Calculated properties

Formula  Symmetry  Method  Im ε_inter at ħω = 0.5 eV  Im ε_inter at ħω = 0.75 eV  Im ε_inter at ħω = 1 eV  Im ε_inter at ħω = 1.25 eV  Im ε_inter at ħω = 1.5 eV  Im ε_inter at ħω = 2 eV
SnCuPtPd  F-43m, cubic  r²SCAN  45  11  4.5  2.5  2.8  7.5